tetragonal Cs$_{2}$SnPbCl$_{6}$ in P4/mmm, #123 was studied in PBEsol+D3(BJ) (remark: doubtful: it includes the strain energy of another functional's geometry), where its E$_{mix}$ (ref. CsPbCl$_{3}$ and CsSnCl$_{3}$, both Pm-3m) equals 1.120 meV/atom.